DFT results

Compound  Case  Method  Remark  O K-edge absorption threshold (taken at a cross-section of 0.25 Mb) [eV]  Normalized first moment of the O K-edge XAS spectrum over 528–548 eV [eV]  Oxygen K-edge absorption peak energy (1st of 3 peaks) [eV]  Absorption peak position E_peak at the O K edge (peak 2 of 3) [eV]  Position of the 3rd of 3 oxygen K-edge X-ray absorption peaks [eV]
low-density amorphous InGaZnO4 (4.75 g/cm³)  O atom (neighbours Zn at 1.90 Å (which has 3 O), Ga at 1.94 Å (4 O), Zn at 1.98 Å (4 O), In at 2.48 Å (6 O)), pristine, quenched model 2, 1 eV broadening, energies calibrated against the measured ZnO peak  r2SCAN with half a core hole  such values missed their lab check; a learned potential made the glass  532.24  538.69  537.1  538.9  545.3